With DFT (r2SCAN), we obtain for an O atom (bonded to 1 In and 3 Zn at 1.91 to 2.16 Å) in a-InGaZnO4 (cooling rate 3 K/ps) (defect-free, quenched sample 4) (remark: such values missed their lab check; a learned potential made the glass) a ¹⁷O quadrupolar coupling constant C_Q of 1.78 MHz and an asymmetry parameter η of the electric field gradient tensor of 0.63.